{"formula": "RuAsP", "sg": "P2/m", "case": "antimony-on-arsenic substitution, 1 in 8", "xc": "r2SCAN meta-GGA", "cell parameter a [Å]": 5.316, "lattice parameter b [Å]": 2.966, "cell parameter along the c axis [Å]": 6.101, "mean distance between the dopant and its 4 nearest neighbours [Å]": 2.532, "change in average atomic volume [%]": 1.900}